Simulation summary

Compound & Space group & System & Method & Remark & Result & measured \\
\hline
W2V2SeTe7 & Pm & - & rev-vdW-DF2 & - & density 8.254 g cm⁻³; mean NN distance 2.667 Å; a 6.340 Å; lattice parameter b 3.463 Å; lattice parameter c 13.22 Å; angle between the a and c axes of the conventional cell 92.03 degrees & - \\
Ni$_3$CrLa$_{11}$Ge$_6$ & Cm, No. 8 & - & PBE & - & magnetization M 0.16 μ_B/atom & - \\
Os & P63/mmc & +3% biaxial strain in the (11-20) plane, other dimensions held & SevenNet-l3i5 (machine-learned potential) & without LO-TO splitting & highest phonon wavenumber at q = 0 (without LO–TO splitting) 153 cm^-1 & - \\
PbBaF$_2$I$_2$ & R$\bar{3}$m, No. 166 & - & SevenNet-0 (machine-learned potential) & - & formation enthalpy -1.97 eV/atom & - \\
MgHfO$_3$ (magnesium hafnate) & R3c, No. 161 & - & SevenNet-0 (machine-learned potential) & - & V/N 11.6 Å³ per atom & - \\
Cs$_3$BrI$_2$ & P4/mmm, No. 123 & ε$_{biax}$ = +1.5% in the (001) plane, all other strains zero & PBEsol & - & reciprocal of the direction-averaged inverse hole effective mass 1.089 m_e; strain energy 1.860 meV per atom; average of the two in-plane principal stresses (tension taken as positive) 0.469 GPa & - \\
NiGe (nickel germanide) & P6$_3$/mmc, No. 194 & - & PET-OMat-S (machine-learned potential) & - & G$_H$ 28.36 GPa; Hill-averaged Young's modulus 79.63 GPa; ΔE relative to Pnma 22.96 meV per atom; Voigt-Reuss-Hill Poisson ratio ν$_{VRH}$ 0.404; isotropic aggregate V$_P$ 4.774 km s⁻¹; transverse sound velocity v$_t$ of the polycrystalline aggregate 1.918 km s⁻¹ & - \\
MnNiAs & P-62m & at 6 GPa & PBE & - & magnetization M 0.82 μ_B/atom & - \\
AlGaYN$_3$ & Imm2, No. 44 & - & PBEsol & - & V/N 10.9 Å³ per atom & - \\
Sb (antimony) & Pm$\bar{3}$m, No. 221 & - & PBE+D3(BJ) & - & DOS at the Fermi level 0.463 states/eV per atom; average Fermi velocity 16.29 10⁵ m/s; G$_H$ 25.38 GPa; Hill-averaged Young's modulus 67.38 GPa; C$_{11}$ 164.2 GPa; C$_{12}$ 15.43 GPa & Sb (A7, R-3m): Young's modulus 78.5 GPa; Sb (trigonal, R-3m): shear modulus 20 GPa \\
Ge2Ga2Te5 & P-3m1 & +0.8% biaxial strain in the (0001) plane & rev-vdW-DF2 & - & V/N 27.3 Å³ per atom & - \\
δ-tungsten mononitride & - & -1.6% axial strain in the [1$\bar{1}$00] direction & SevenNet-0 (machine-learned potential) & - & strain energy 2.727 meV per atom; σ (uniaxial, tension positive) -5.295 GPa & - \\
MoNb$_3$S$_7$Se & P3m1, No. 156 & (0001) plane strained biaxially by +0.5% & GFN1-xTB (tight binding) & - & calculated band gap 0.00 eV & - \\
Zn$_3$Mg$_2$O$_5$ & R3m, No. 160 & ε$_{biax}$ = -2.25% in the (11$\bar{2}$0) plane, all other strains zero & PET-MAD-S 1.6 (machine-learned potential) & - & strain energy 12.16 meV per atom; average of the two in-plane principal stresses (tension taken as positive) -7.584 GPa & - \\
In$_4$N$_2$PSb & Cm, No. 8 & - & PET-OMat-S (machine-learned potential) & - & V/N 22.9 Å³ per atom & - \\
wurtzite indium arsenide & P6$_3$mc, No. 186 & (0001) plane strained biaxially by -4.5% & PBE & - & frequency of the lowest Γ-point optical mode (negative values denote imaginary frequencies) 37.73 cm^-1 & - \\